DFT results

[r2SCAN meta-GGA] (113)-oriented LiMgCo₂Mn₄S₈ surface (P-42m, no. 111): surface energy σ = 0.78 J m-2
[r2SCAN meta-GGA] (100)-oriented ordered Cs₀.₅Li₀.₅Sn surface (Fd-3m, no. 227): surface energy σ = 0.26 J m-2
[r2SCAN meta-GGA] (10-11)-oriented Ni₂SbTe surface (P-6m2, no. 187), spin-paired calculation: surface energy σ = 0.66 J m-2
[r2SCAN meta-GGA] Ti5Cr2C7 (P-1), (12-1) surface: surface energy σ = 1.55 J m-2
[r2SCAN meta-GGA] (010)-oriented KVO₃ surface (Pbcm, no. 57): surface energy σ = 0.33 J m-2
[r2SCAN+rVV10] CoBi3 (P-3m1), (0001) surface: surface energy σ = 0.24 J m-2
[r2SCAN meta-GGA] (101)-oriented chalcopyrite CdSiAs₂ surface (I-42d, no. 122): surface energy σ = 0.77 J m-2
[r2SCAN meta-GGA] (2-1-13)-oriented NiAl₂GeO₆ surface (R3, no. 146) (remark: may be polar): surface energy σ = 1.84 J m-2
[r2SCAN+rVV10] (310)-oriented PdS₂O₇ surface (Cmcm, no. 63): surface energy σ = 0.18 J m-2
[r2SCAN meta-GGA] (110)-oriented Fe₃Ge surface (Fm-3m, no. 225): surface energy σ = 1.70 J m-2
[r2SCAN+rVV10] (100)-oriented CdIn₂PbAs₄ surface (I-42m, no. 121): surface energy σ = 0.76 J m-2
[r2SCAN meta-GGA] (103)-oriented Li₃Mn₄N₄ surface (I-42m, no. 121) (remark: perhaps lowered by a distortion): surface energy σ = 0.87 J m-2
[r2SCAN meta-GGA] (211)-oriented Sr₄Be₃Si₂₀ surface (Pm-3n, no. 223): surface energy σ = 0.97 J m-2
[r2SCAN meta-GGA] (010)-oriented Nb₃Fe₁₀Ga₇ surface (Immm, no. 71): surface energy σ = 1.58 J m-2
[r2SCAN meta-GGA] (110)-oriented D03 Fe₃Ga surface (Fm-3m, no. 225): surface energy σ = 1.87 J m-2
[r2SCAN meta-GGA] Ba4Mn2Hf2O11 (P42/mmc), (102) surface (remark: may be polar): surface energy σ = 1.21 J m-2
[r2SCAN+rVV10] (001)-oriented K₃TiMnFeAs₄ surface (Aem2, no. 39): surface energy σ = 0.28 J m-2
[r2SCAN meta-GGA] (113)-oriented V₇Tc₇Ni₃Al₄B₁₄ surface (Amm2, no. 38), spin-paired calculation: surface energy σ = 2.42 J m-2
[r2SCAN meta-GGA] PbGe2O6 (P321), (10-10) surface: surface energy σ = 1.23 J m-2
[r2SCAN meta-GGA] CuAs2 (P21/c), (100) surface: surface energy σ = 0.40 J m-2
[r2SCAN meta-GGA] (21-31)-oriented MnCoAs surface (P-62m, no. 189): surface energy σ = 1.17 J m-2
[r2SCAN meta-GGA] (114)-oriented NiTh₄N₄ surface (I4/mmm, no. 139), spin-paired calculation: surface energy σ = 1.59 J m-2
[r2SCAN meta-GGA] (110)-oriented Al₂O₃ surface (Cc, no. 9) (remark: may be polar): surface energy σ = 1.43 J m-2 [measured: Al2O3 (phase not stated): mean surface energy = 0.905 J/m² (polycrystal)]
[r2SCAN+rVV10] (10-1)-oriented Sr₃C₄Te surface (C2/m, no. 12): surface energy σ = 0.57 J m-2
[r2SCAN+rVV10] (0001)-oriented InGeTe surface (R-3m, no. 166): surface energy σ = 0.12 J m-2
[r2SCAN meta-GGA] (132)-oriented BiGaO₃ surface (Cmcm, no. 63): surface energy σ = 0.45 J m-2
[r2SCAN meta-GGA] GeSe2S (Pna21), (101) surface: surface energy σ = 0.33 J m-2
[r2SCAN meta-GGA] (10-14)-oriented B₆Sb surface (R-3m, no. 166): surface energy σ = 1.63 J m-2
[r2SCAN+rVV10] (112)-oriented ZnMnSn₂N₄ surface (I-4, no. 82): surface energy σ = 1.37 J m-2
[r2SCAN+rVV10] (22-1)-oriented KSbTe₂ surface (C2/c, no. 15) (remark: perhaps lowered by a distortion): surface energy σ = 0.25 J m-2
[r2SCAN meta-GGA] (110)-oriented LiBO₂ surface (I-42d, no. 122): surface energy σ = 0.89 J m-2
[r2SCAN meta-GGA] (001)-oriented Co₃Ni₄Pt surface (Pmmm, no. 47): surface energy σ = 2.31 J m-2